Computed values

formula & system & functional & result \\
\hline
polar orthorhombic (Pca21) Hf0.5Zr0.5O2 with Sc on 3.12% of the cation sites and F on 1.56% of the anion sites & stress-free, one quasi-random Zr16Hf15ScO63F cell & r2SCAN+rVV10 & mean Bader net atomic charge on scandium 2.14 e; mean Bader net atomic charge on hafnium 2.73 e; mean Bader net atomic charge on zirconium 2.69 e; mean Bader net atomic charge on oxygen -1.35 e; mean Bader net atomic charge on fluorine -0.82 e \\
Sc/P co-substituted Pca2₁ Hf0.5Zr0.5O2 (Sc on 6.25% of cation sites, P on 6.25% of cation sites) & relaxed lattice parameters and positions (zero stress), one Hf14Zr14Sc2P2O64 SQS, no configurational averaging & r2SCAN+rVV10 & mean Bader net atomic charge on scandium 2.13 e; mean Bader net atomic charge on hafnium 2.73 e; mean Bader net atomic charge on zirconium 2.69 e; mean Bader net atomic charge on phosphorus 3.77 e; mean Bader net atomic charge on oxygen -1.37 e \\
Sc-V co-doped m-Hf0.5Zr0.5O2 (P21/c), 9.38 cat% Sc and 9.38 cat% V & relaxed lattice parameters and positions (zero stress), one Hf13Zr13Sc3V3O64 SQS, no configurational averaging & r2SCAN+rVV10 & mean Bader net atomic charge on scandium 2.12 e; mean Bader net atomic charge on hafnium 2.72 e; mean Bader net atomic charge on zirconium 2.68 e; mean Bader net atomic charge on vanadium 2.36 e; mean Bader net atomic charge on oxygen -1.31 e \\